Simulation summary

We ran transition-state theory on rev-vdW-DF2//r2SCAN+rVV10 on the reaction HfCl4 → HfCl3* + Cl* at a full inhibitor layer of aniline (bound by aniline → C6H6N* + H*; 2.7 per nm²), less one molecule per cell, on bare amorphous Al₂O₃ substrate (10 Pa gas pressure, 1.11 nm² cell) (remark: not checked against measurements; one patch of a glass that a learned potential made; the product can fall back, so it assumes a further step that takes 1 s; with estimated vibrations) and found that its log10 of the net rate per site in s⁻¹ at 150 °C, for this reaction in the absence of competing ones is -1.3, its log10 of the net rate per site in s⁻¹ at 250 °C, for this reaction in the absence of competing ones is -1.1 and its log10 of the net rate per site in s⁻¹ at 350 °C, for this reaction in the absence of competing ones is -2.7.
We ran transition-state theory on ωB97M-V//r2SCAN+rVV10 on the reaction O-H* + HfCpCl3 → O-Hf(C5H5)Cl2* + HCl (HfCpCl3 = trichloro(cyclopentadienyl)hafnium) at a full inhibitor layer of butanethiol (bound by BuSH + OH* → C4H9S* + H2O; 3.3 per nm²) on amorphous HfO₂ with 6.7×10¹⁴ OH/cm² (10 Pa gas pressure, 1.19 nm² cell) (remark: not checked against measurements; from a constrained structure, not a true saddle; one patch of a glass that a learned potential made; with estimated vibrations) and found that its log10 of the net rate per site in s⁻¹ at 150 °C, for this reaction in the absence of competing ones is -1.5, its log10 of the net rate per site in s⁻¹ at 250 °C, for this reaction in the absence of competing ones is 1.0 and its log10 of the net rate per site in s⁻¹ at 350 °C, for this reaction in the absence of competing ones is 0.9.